At the r2SCAN+rVV10 level, a Br atom (bonded to Ti, and to Rh of the surface) of intact adsorbed TiBr4 on clean Rh(111) surface (coverage = 1.01/nm2) (remark: partly dissociated, with a bond stretched by over 18%) shows a r(Br-Ti) of 2.53 angstrom, a length of the Br-Rh bond to the substrate of 2.56 angstrom and a height relative to the topmost heavy atom of the surface before adsorption of 2.7 angstrom.